[r²SCAN] sodium beryllium fluoride (Na3Be2F8) (R-3m, rhombohedral): atomic volume = 10.9 A^3/atom